Calculated properties

| formula | space group | system | method | remark | result | observed |
|---|---|---|---|---|---|---|
| ZrCa<sub>6</sub>S<sub>8</sub> | Fm-3m | holes | HSE06 + SOC | - | largest ratio of power factor to scattering time at 300 K 9.6 ×10¹⁰ W/(m K² s); largest ratio of power factor to scattering time at 600 K 27 ×10¹⁰ W/(m K² s); largest ratio of power factor to scattering time at 900 K 39 ×10¹⁰ W/(m K² s) | - |
| TiFeO<sub>3</sub> | P1 | - | r²SCAN+U | - | phonon free energy at 50 K 67 meV per atom; phonon free energy at 100 K 66 meV per atom; phonon free energy at 200 K 59 meV per atom; phonon free energy at 298 K 44 meV per atom; phonon free energy at 600 K -37 meV per atom; phonon free energy at 1000 K -199 meV per atom | - |
| cubic Rb<sub>2</sub>Te | - | - | r²SCAN+rVV10 | - | specific heat c<sub>v</sub> at 298 K 0.248 J/g·K | - |
| RbH<sub>2</sub>PO<sub>4</sub>·H<sub>2</sub>O | P2<sub>1</sub>/c | - | r2SCAN meta-GGA | - | ν of the strongest IR band 2964 cm⁻¹; infrared intensity I<sub>IR</sub> of the strongest IR-active phonon 2530 km/mol; sum of infrared (IR) band intensities 11291 km/mol; maximum polar LO phonon wavenumber 3704 cm⁻¹ | - |
| C<sub>2</sub>H<sub>3</sub>KN<sub>8</sub>O<sub>2</sub> | P-1 | electrons | HSE06 + SOC | - | Seebeck coefficient S at T = 600 K and doping concentration 1e+18 cm⁻³ -705 μV K⁻¹; Seebeck coefficient S at T = 600 K and doping concentration 1e+19 cm⁻³ -506 μV K⁻¹; Seebeck coefficient S at T = 600 K and doping concentration 1e+20 cm⁻³ -308 μV K⁻¹; Seebeck coefficient S at T = 600 K and doping concentration 1e+21 cm⁻³ -113 μV K⁻¹ | - |
| ordered CaTe<sub>0.5</sub>Se<sub>0.25</sub>S<sub>0.25</sub> | P2/m | - | r²SCAN+rVV10 | - | rms displacement of Ca along the a axis at 298 K 0.101 Å; rms displacement of Ca along the b axis at 298 K 0.100 Å; rms thermal displacement of Ca atoms parallel to c at 298 K 0.100 Å; rms displacement of Te along the a axis at 298 K 0.094 Å; rms displacement of Te along the b axis at 298 K 0.094 Å; rms thermal displacement of Te atoms parallel to c at 298 K 0.092 Å | - |
| RbGe3NbO9 | P-6c2 | - | r2SCAN meta-GGA | signs depend on the cell's orientation | ionic contribution to the electro-optic coefficient r<sub>22</sub> -0.82 pm/V | - |
| AgYSrTe<sub>3</sub> | Cmcm | - | r²SCAN+rVV10 | has imaginary modes; without LO-TO splitting | highest optical phonon frequency at Γ 171 cm⁻¹ | - |
| ordered CuIn<sub>0.5</sub>Ga<sub>0.5</sub>TeSe | C2 | - | r²SCAN+rVV10 and r²SCAN | - | orientationally averaged clamped-ion permittivity 11.29 | - |
| monoclinic Ga2S3 | Cc | at 600 K | r2SCAN meta-GGA | - | cubic-to-harmonic force ratio in percent at classical thermal displacements 24; four-phonon share of heat-carrying phonon scattering in per cent 14; coherence contribution to lattice thermal conductivity in percent 4 | - |
| C40 MoSi<sub>2</sub> | - | - | r2SCAN meta-GGA | - | sum of the 0 K compliance matrix elements S<sub>11</sub> and S<sub>12</sub> 2.32 1/TPa; elastic compliance S<sub>13</sub> at 0 K -0.67 1/TPa; elastic compliance S<sub>33</sub> at 0 K 2.67 1/TPa | - |
| tetragonal Cr<sub>2</sub>FeO<sub>4</sub> | - | temperature: 300 K | r²SCAN+U | - | lattice heat conductivity 19 W/m·K; isotopically pure lattice thermal conductivity 19 W/m·K; κ<sub>L</sub> at 100 nm grain size 9.8 W/m·K; phononic thermal diffusivity 6.6 mm²/s; isochoric heat capacity Cv 2.88 MJ/(m³ K); anharmonic phonon line width in % of frequency (heat-capacity-weighted average) 0.91 | Cr2FeO4 (chromite, Fd-3m): thermal conductivity = 2.52 W/(m K) (polycrystal, 298 K) |
| InCa<sub>3</sub>As<sub>2</sub>N | Immm | electrons | r²SCAN + SOC | The undoped crystal's own electrons and holes change the coefficient by 10 μV/K or more up to 10¹⁸ per cm³ at 300 K, up to 10¹⁹ at 600 K and up to 10²⁰ at 900 K, and the second set's often at heavier doping and lower temperature too. Those values hang on the gap, and on giving electrons and holes the same relaxation time. r2SCAN usually makes a gap too narrow. HSE06 gives these bands a gap of 0.02 eV | Seebeck coefficient S at T = 300 K and doping concentration 1e+18 cm⁻³ -91 μV K⁻¹; Seebeck coefficient S at T = 300 K and doping concentration 1e+19 cm⁻³ -95 μV K⁻¹; Seebeck coefficient S at T = 300 K and doping concentration 1e+20 cm⁻³ -62 μV K⁻¹ | - |
| Ba2MnNbO6 | C2/c | at 600 K | r²SCAN+U | - | median mean free path Λ of thermal energy carriers 25 nm; v<sub>median</sub> of heat-carrying phonons 3.2 km/s; median relaxation time τ of the heat carriers 6.9 ps | - |
| tetragonal SiS2 | I-42d | - | r2SCAN meta-GGA | - | average Si vibrational frequency ω<sub>av</sub> 389 cm⁻¹; average S vibrational frequency ω<sub>av</sub> 264 cm⁻¹ | - |
| MgB<sub>12</sub>C<sub>2</sub> | Imma | temperature: 600 K | r2SCAN meta-GGA | - | wavenumber below which modes carry 50% of the heat in a polycrystal with 100 nm grains 285 cm⁻¹; wavenumber below which modes carry 90% of the heat in a polycrystal with 100 nm grains 617 cm⁻¹ | - |
| LiDySe2 | R-3m | - | r2SCAN meta-GGA | - | optical dielectric constant 6.09; phonon contribution to the static permittivity 13.1; index of refraction 2.47; birefringence Δn 0.230; sub-gap reflectivity R 0.179; electronic polarisability 13.9 Å³ per formula unit | - |
| MoSeS | P-6m2 | - | r²SCAN and r²SCAN+rVV10 | - | optical dielectric constant 12.5; phonon contribution to the static permittivity 0.21; index of refraction 3.53; birefringence Δn 1.418; sub-gap reflectivity R 0.312; electronic polarisability 11.0 Å³ per formula unit | - |
| CuCr(PO4)2 | P21/m | at 300 K | r²SCAN+U | - | wavenumber below which modes carry 50% of the heat in a polycrystal with 100 nm grains 95 cm⁻¹; wavenumber below which modes carry 90% of the heat in a polycrystal with 100 nm grains 209 cm⁻¹ | - |
| ordered Mg<sub>0.75</sub>Hg<sub>0.25</sub>Te | P-43m | holes | r²SCAN + SOC | - | Seebeck coefficient S at T = 900 K and doping concentration 1e+18 cm⁻³ 681 μV K⁻¹; Seebeck coefficient S at T = 900 K and doping concentration 1e+19 cm⁻³ 484 μV K⁻¹; Seebeck coefficient S at T = 900 K and doping concentration 1e+20 cm⁻³ 290 μV K⁻¹; Seebeck coefficient S at T = 900 K and doping concentration 1e+21 cm⁻³ 124 μV K⁻¹ | - |
| Cu<sub>2</sub>LuSi<sub>2</sub> | I4/mmm | - | r2SCAN meta-GGA | - | root-mean-square displacement of Lu along one axis at 298 K 0.073 Å; root-mean-square displacement of Cu along one axis at 298 K 0.081 Å; root-mean-square displacement of Si along one axis at 298 K 0.072 Å | - |
| cubic spinel In<sub>2</sub>ZnO<sub>4</sub> | - | - | r2SCAN meta-GGA | - | formation energy -1.76 eV atom⁻¹ | - |
| Ag<sub>2</sub>KPS<sub>4</sub> | I-42m | - | r2SCAN meta-GGA | - | rms thermal displacement of S atoms parallel to c at 298 K 0.152 Å; square root of the mean-square displacement (MSD) of S along an axis normal to c at 298 K 0.122 Å | - |
| Sr2PdF6 | Cmce | holes | HSE06 + SOC | The holes are so heavy that they may hop rather than move in bands, which the calculation assumes | Seebeck coefficient S at T = 300 K and doping concentration 1e+18 cm⁻³ 793 μV K⁻¹; Seebeck coefficient S at T = 300 K and doping concentration 1e+19 cm⁻³ 595 μV K⁻¹; Seebeck coefficient S at T = 300 K and doping concentration 1e+20 cm⁻³ 396 μV K⁻¹; Seebeck coefficient S at T = 300 K and doping concentration 1e+21 cm⁻³ 196 μV K⁻¹ | - |
| CrTlP<sub>2</sub>O<sub>7</sub> | P2<sub>1</sub>/c | - | r²SCAN+U | - | frequency of the highest phonon mode 1274 cm⁻¹; zone-center wavenumber ν<sub>LO</sub> of the highest longitudinal mode 1274 cm⁻¹; first moment of the normalized phonon density of states 482 cm⁻¹; equivalent Debye temperature for the first phonon frequency moment 925 K; largest gap in the phonon spectrum 134 cm⁻¹; E<sub>ZPE</sub> 89.7 meV per atom | - |
| AgIn(SO4)2 | R-3 | - | r2SCAN meta-GGA | has imaginary modes | largest imaginary phonon frequency -25 cm⁻¹; frequency of the highest phonon mode 1270 cm⁻¹; zone-center wavenumber ν<sub>LO</sub> of the highest longitudinal mode 1270 cm⁻¹ | - |
| perovskite CoTlF<sub>3</sub> | - | - | r²SCAN+U | - | pressure derivative of the highest mode frequency 13.0 cm-1/GPa; −d ln ω<sub>max</sub>/d ln V 2.94; lowest mode Grüneisen parameter γ<sub>i</sub>, excluding modes below 50 cm-1 -0.11; B<sub>0</sub> 85 GPa | - |
| SrOHCl | P6<sub>3</sub>mc | electrons | HSE06 + SOC | - | Seebeck coefficient S at T = 900 K and doping concentration 1e+18 cm⁻³ -523 μV K⁻¹; Seebeck coefficient S at T = 900 K and doping concentration 1e+19 cm⁻³ -327 μV K⁻¹; Seebeck coefficient S at T = 900 K and doping concentration 1e+20 cm⁻³ -148 μV K⁻¹ | - |
| Ba<sub>3</sub>InB<sub>3</sub>O<sub>9</sub> | R-3 | - | r2SCAN meta-GGA | - | phonon free energy at 50 K 84 meV per atom; phonon free energy at 100 K 82 meV per atom; phonon free energy at 200 K 71 meV per atom; phonon free energy at 298 K 53 meV per atom; phonon free energy at 600 K -34 meV per atom; phonon free energy at 1000 K -201 meV per atom | - |
| SnCrPtO<sub>6</sub> | P4<sub>2</sub>nm | temperature: 600 K | r2SCAN meta-GGA | - | κ<sub>lat</sub> (a axis) 10 W/m·K; lattice thermal conductivity along the b axis 10 W/m·K; κ<sub>ph</sub> ∥ c 11 W/m·K | - |
| Sr3IrO6 | P21/c | - | r2SCAN meta-GGA | - | magnetization M 0.00 μ_B/atom | - |
| ordered ZnGe<sub>0.5</sub>Si<sub>0.5</sub>N<sub>2</sub> | P2<sub>1</sub> | - | r2SCAN meta-GGA | - | rms displacement of Zn along the a axis at 298 K 0.069 Å; rms displacement of Zn along the b axis at 298 K 0.068 Å; rms thermal displacement of Zn atoms parallel to c at 298 K 0.067 Å; rms displacement of Ge along the a axis at 298 K 0.052 Å; rms displacement of Ge along the b axis at 298 K 0.054 Å; rms thermal displacement of Ge atoms parallel to c at 298 K 0.053 Å | - |